Calculated properties

Bi(SO3)F in P2_1/m, No. 11 by G0W0@r²SCAN (with r²SCAN's spin-orbit coupling added) → minimum vertical band gap from one-shot GW with spin-orbit coupling 5.08 eV, theoretical G0W0+SOC direct–fundamental gap difference 0.09 eV
As2Te2S in R-3m, No. 166 by G0W0@r²SCAN (with r²SCAN's spin-orbit coupling added) → minimum vertical band gap from one-shot GW with spin-orbit coupling 0.78 eV, theoretical G0W0+SOC direct–fundamental gap difference 0.04 eV
W3TeSe5 in Cm, No. 8 by G0W0@r²SCAN (with r²SCAN's spin-orbit coupling added) → minimum vertical band gap from one-shot GW with spin-orbit coupling 1.51 eV, theoretical G0W0+SOC direct–fundamental gap difference 0.28 eV
Cd3SiO5 in P4/nmm by G0W0@r²SCAN (with r²SCAN's spin-orbit coupling added) → minimum vertical band gap from one-shot GW with spin-orbit coupling 2.85 eV, theoretical G0W0+SOC direct–fundamental gap difference 0.00 eV
Rb3VSe4 in Pnma by G0W0@r²SCAN (with r²SCAN's spin-orbit coupling added) → minimum vertical band gap from one-shot GW with spin-orbit coupling 2.76 eV, theoretical G0W0+SOC direct–fundamental gap difference 0.00 eV
Mg3Cd3Te2Se4 in P-4m2 by G0W0@r²SCAN (with r²SCAN's spin-orbit coupling added) → minimum vertical band gap from one-shot GW with spin-orbit coupling 2.40 eV, theoretical G0W0+SOC direct–fundamental gap difference 0.00 eV
Aurivillius-phase strontium bismuth tantalate in Cmc2_1, No. 36 by G0W0@r²SCAN (with r²SCAN's spin-orbit coupling added) → minimum vertical band gap from one-shot GW with spin-orbit coupling 4.22 eV, theoretical G0W0+SOC direct–fundamental gap difference 0.06 eV
Ga6SnO10F2 in C2/m, No. 12 by G0W0@r²SCAN (with r²SCAN's spin-orbit coupling added) → minimum vertical band gap from one-shot GW with spin-orbit coupling 4.74 eV, theoretical G0W0+SOC direct–fundamental gap difference 0.21 eV
ordered Ga0.2Al0.8P in Cmc2_1, No. 36 by G0W0@r²SCAN (with r²SCAN's spin-orbit coupling added) → minimum vertical band gap from one-shot GW with spin-orbit coupling 3.11 eV, theoretical G0W0+SOC direct–fundamental gap difference 0.34 eV
Li2ZnGeS4 in Pmn21 by G0W0@r²SCAN (with r²SCAN's spin-orbit coupling added) → minimum vertical band gap from one-shot GW with spin-orbit coupling 4.08 eV, theoretical G0W0+SOC direct–fundamental gap difference 0.00 eV
CdZnGe2P4 in I-4, No. 82 by G0W0@r²SCAN (with r²SCAN's spin-orbit coupling added) → minimum vertical band gap from one-shot GW with spin-orbit coupling 1.88 eV, theoretical G0W0+SOC direct–fundamental gap difference 0.01 eV
Ag2HgGeTeS3 in Cm, No. 8 by G0W0@r²SCAN (with r²SCAN's spin-orbit coupling added) → minimum vertical band gap from one-shot GW with spin-orbit coupling 0.89 eV, theoretical G0W0+SOC direct–fundamental gap difference 0.06 eV
ZnAl2S4 in P-3m1 by G0W0@r²SCAN (with r²SCAN's spin-orbit coupling added) → minimum vertical band gap from one-shot GW with spin-orbit coupling 3.49 eV, theoretical G0W0+SOC direct–fundamental gap difference 0.24 eV
GeSiS3 in P21/c by G0W0@r²SCAN (with r²SCAN's spin-orbit coupling added) → minimum vertical band gap from one-shot GW with spin-orbit coupling 3.32 eV, theoretical G0W0+SOC direct–fundamental gap difference 0.02 eV
CsAgZrSe2S in Cmcm, No. 63 by G0W0@r²SCAN (with r²SCAN's spin-orbit coupling added) → minimum vertical band gap from one-shot GW with spin-orbit coupling 1.50 eV, theoretical G0W0+SOC direct–fundamental gap difference 0.00 eV
FrCdAs in P4/nmm, No. 129 by G0W0@r²SCAN (with r²SCAN's spin-orbit coupling added) → minimum vertical band gap from one-shot GW with spin-orbit coupling 0.70 eV, theoretical G0W0+SOC direct–fundamental gap difference 0.04 eV
CdZnInAlAs2S2 in P2_1, No. 4 by G0W0@r²SCAN (with r²SCAN's spin-orbit coupling added) → minimum vertical band gap from one-shot GW with spin-orbit coupling 2.16 eV, theoretical G0W0+SOC direct–fundamental gap difference 0.00 eV
Ca4MgTe2Se3 in Imm2 by G0W0@r²SCAN (with r²SCAN's spin-orbit coupling added) → minimum vertical band gap from one-shot GW with spin-orbit coupling 3.18 eV, theoretical G0W0+SOC direct–fundamental gap difference 0.12 eV
MgSc2HfTe6 in P-31m by G0W0@r²SCAN (with r²SCAN's spin-orbit coupling added) → minimum vertical band gap from one-shot GW with spin-orbit coupling 1.88 eV, theoretical G0W0+SOC direct–fundamental gap difference 0.73 eV
La3Ga5GeO14 in P321 by G0W0@r²SCAN (with r²SCAN's spin-orbit coupling added) → minimum vertical band gap from one-shot GW with spin-orbit coupling 5.85 eV, theoretical G0W0+SOC direct–fundamental gap difference 0.01 eV
Ga4O5F2 in C2/m, No. 12 by G0W0@r²SCAN (with r²SCAN's spin-orbit coupling added) → minimum vertical band gap from one-shot GW with spin-orbit coupling 5.33 eV, theoretical G0W0+SOC direct–fundamental gap difference 0.10 eV
BiIn2O3F3 in P2_1/c, No. 14 by G0W0@r²SCAN (with r²SCAN's spin-orbit coupling added) → minimum vertical band gap from one-shot GW with spin-orbit coupling 4.14 eV, theoretical G0W0+SOC direct–fundamental gap difference 0.05 eV
AlAs (aluminum arsenide) by G0W0@r²SCAN (with r²SCAN's spin-orbit coupling added) → minimum vertical band gap from one-shot GW with spin-orbit coupling 3.11 eV, theoretical G0W0+SOC direct–fundamental gap difference 0.75 eV
HgZn2BeTe4 in P-42m, No. 111 by G0W0@r²SCAN (with r²SCAN's spin-orbit coupling added) → minimum vertical band gap from one-shot GW with spin-orbit coupling 1.72 eV, theoretical G0W0+SOC direct–fundamental gap difference 0.00 eV